First-principles data

compound & symmetry & case & functional & result \\
\hline
TiNb3Al2C2 & P3m1 & - & GGA-PBE & DOS within ~0.2 eV of E$_F$ 0.381 states/eV per atom \\
CrRuHfN$_3$ & I4mm & - & GGA-PBEsol & DOS within ~0.2 eV of E$_F$ 0.439 states/eV per atom; spin polarization near E$_F$ 58.63 %; maximum atom-resolved spin moment 2.565 Bohr magnetons \\
LiAuTe & Fddd & -3% uniaxial strain along [010] & GGA-PBE & longest Te bond length in the first coordination shell 2.962 Å; mean strain normal to the load axis 1.351 % \\
BiAg$_2$ & P6/mmm & - & PET-OMAD-S (machine-learned potential) & compression modulus 81 GPa \\